h-TiAl2, -2.4% strain applied along the [100] axis; WC; electronic DOS in a window of about ±0.2 eV centered on the Fermi energy 0.425 states/eV per atom
Sr2N in R-3m; GGA-PBE; electronic DOS in a window of about ±0.2 eV centered on the Fermi energy 0.316 states/eV per atom; Fermi velocity averaged over the Fermi surface 4.784 10⁵ m/s
TaNbCN in P3m1; LDA; electronic DOS in a window of about ±0.2 eV centered on the Fermi energy 0.609 states/eV per atom; Fermi velocity averaged over the Fermi surface 3.759 10⁵ m/s
CuSbF4 in Cmmm; LDA (remark: doubtful); electronic DOS in a window of about ±0.2 eV centered on the Fermi energy 0.457 states/eV per atom
CuSiO3 in Pmn2_1, 2 GPa; GGA-PBE; electronic DOS in a window of about ±0.2 eV centered on the Fermi energy 0.359 states/eV per atom
NbWSe4 in P-6m2, (0001) plane strained biaxially by -3.6%; GFN1-xTB (tight binding); electronic DOS in a window of about ±0.2 eV centered on the Fermi energy 0.819 states/eV per atom; strain energy Es 22.54 meV atom⁻¹; average in-plane stress (σxx + σyy)/2 (tensile > 0) -5.573 GPa
Nb2CS in Pmc2_1, 4.5 GPa; r2SCAN+rVV10; electronic DOS in a window of about ±0.2 eV centered on the Fermi energy 0.211 states/eV per atom
Ti2CN in R-3m; GGA-PBEsol; electronic DOS in a window of about ±0.2 eV centered on the Fermi energy 0.338 states/eV per atom; Fermi velocity averaged over the Fermi surface 5.903 10⁵ m/s